{"formula": "monoclinic Hg3 S1 Se2 Te1 Zn1", "sg": "Cm, No. 8", "xc": "DFT-r2SCAN", "density [g/cm³]": 7.249, "mean distance to the nearest neighbour [Å]": 2.516, "lattice constant a [Å]": 8.633, "lattice constant b [Å]": 8.567, "lattice constant c [Å]": 6.101, "β of the conventional cell [°]": 90.83}
{"formula": "K2TeO3", "sg": "P321", "xc": "DFT-r2SCAN", "density [g/cm³]": 3.470, "mean distance to the nearest neighbour [Å]": 2.162, "lattice constant a [Å]": 6.273, "lattice constant c [Å]": 7.128, "mean distance from the K site to its 6 nearest neighbours [Å]": 2.832}
{"formula": "rhombohedral Ga1 La4 Mg3", "sg": "R-3m, No. 166", "xc": "DFT-r2SCAN", "density [g/cm³]": 4.820, "mean distance to the nearest neighbour [Å]": 3.310, "lattice constant a [Å]": 5.535, "lattice constant c [Å]": 27.20, "mean distance from the Mg site to its 8 nearest neighbours [Å]": 3.424}
{"formula": "tetragonal Ru2 Si2 Zr1", "sg": "I4/mmm, No. 139", "xc": "DFT-r2SCAN", "density [g/cm³]": 7.482, "mean distance to the nearest neighbour [Å]": 2.492, "lattice constant a [Å]": 4.078, "lattice constant c [Å]": 9.328, "mean distance from the Ru site to its 4 nearest neighbours [Å]": 2.340}
{"formula": "trigonal F6 Hf1 K1 Na1", "sg": "P312, No. 149", "xc": "DFT-r2SCAN", "density [g/cm³]": 3.748, "mean distance to the nearest neighbour [Å]": 2.112, "lattice constant a [Å]": 5.799, "mean distance from the Hf site to its 6 nearest neighbours [Å]": 2.005}
{"formula": "orthorhombic Br2 Cl1 F4 I1 Na4", "sg": "Amm2, No. 38", "xc": "DFT-r2SCAN", "density [g/cm³]": 3.326, "mean distance to the nearest neighbour [Å]": 2.297, "lattice constant a [Å]": 4.693, "lattice constant b [Å]": 4.678, "lattice constant c [Å]": 22.30, "mean distance from the Na site to its 5 nearest neighbours [Å]": 2.332}
{"formula": "CSi4", "sg": "I-4m2", "xc": "DFT-r2SCAN", "density [g/cm³]": 2.621, "mean distance to the nearest neighbour [Å]": 2.126, "lattice constant a [Å]": 3.519, "lattice constant c [Å]": 25.45, "mean distance from the C site to its 4 nearest neighbours [Å]": 2.026}
{"formula": "W2SiGe", "sg": "Cmmm", "xc": "DFT-r2SCAN", "density [g/cm³]": 13.02, "mean distance to the nearest neighbour [Å]": 2.549, "lattice constant a [Å]": 3.269, "lattice constant b [Å]": 4.589, "lattice constant c [Å]": 7.961, "mean distance from the W site to its 12 nearest neighbours [Å]": 2.810}